Simulation summary

formula & system & method & remark & BE(Pd 3d5/2) relative to the Fermi edge with single-line experimental calibration [eV] & EB(Pd 3d5/2) − EB(substrate Pd 3d5/2) [eV] \\
\hline
bare Pd(111) & surface Pd atom (bonded to 9 Pd, and to Si of the adsorbate; 0.1 Å above the adsorbate-free surface's top heavy atom) beside reacted SiHMe3 (split into C3H9Si (on Pd) and H (on Pd)), coverage 0.95 per nm² & RPBE ΔSCF on r2SCAN+rVV10 geometries & its lab check passed, but had no case like this; other products may be lower & 335.83 & 0.75 \\